DFT results

Formula & Space group & measured & Theory & Shear modulus [GPa] & Modulus of elasticity [GPa] & Negative ratio of transverse to axial strain & Calculated density [g/cm³] & Incompressibility K [GPa] & Elastic anisotropy index Aᵁ \\
\hline
CaTm₂S₄ & Pnma, orthorhombic & density 5.25 g/cm³ (orthorhombic) & r2SCAN & 37.2 & 94.9 & 0.28 & 5.25 & 70.7 & 0.45 \\
BaMgAg₂Zn₂ & P3̄m1, trigonal & - & r2SCAN & 19.3 & 51.2 & 0.33 & 6.05 & 48.4 & 1.2 \\
Ba₂Mg₃ & Fdd2, orthorhombic & - & r2SCAN & 6.6 & 17.7 & 0.34 & 2.92 & 18.1 & 1.1 \\
BaSrNi₄Ge₂ & P6̄m2, hexagonal & - & r2SCAN & 31.9 & 84.3 & 0.32 & 6.35 & 74.4 & 3.3 \\
CsWO2F3 & Imma & - & r2SCAN & 8.3 & 22.3 & 0.34 & 5.19 & 22.1 & 4.9 \\
Ni₂Rh₅ & I4/mmm, tetragonal & - & r2SCAN & 138 & 350 & 0.27 & 11.6 & 250 & 0.44 \\
FeIrO₅ & P1̄, triclinic & - & r2SCAN+U & 65.8 & 160 & 0.22 & 6.86 & 90.2 & 1.1 \\
chromium ferrite & P4₁, tetragonal & - & r2SCAN+U & 71.5 & 191 & 0.34 & 5.11 & 196 & 0.09 \\